Simulation summary

Crystal & Case & Theory & Remark & Hf 4f7/2 BE (vs. E_vac of the adsorbate-free surface, one-point calibration to experiment) [eV] \\
\hline
am-HfO2 with a surface OH concentration of 6.7 per nm² & surface Hf atom (bonded to 6 O, and to F of the adsorbate; 3.3 Å below the adsorbate-free surface's top heavy atom) beside intact adsorbed CH2F2, coverage 0.84 per nm² & HSE06 ΔSCF on r2SCAN+rVV10 geometries & its lab check passed, but had no case like this; one small patch, and a learned potential made the glass; its calibration, in a metal, may not carry over; less sure for a transition metal in a compound & 20.86 \\